Simulation summary

As2Se3 (space group C2/m), Cr(As) defect, on the 4i site with 6 Se neighbours at a mean 2.68 Å
functional: HSE06
remark: this method missed its lab check
single stable charge state of the dopant: 0.00 e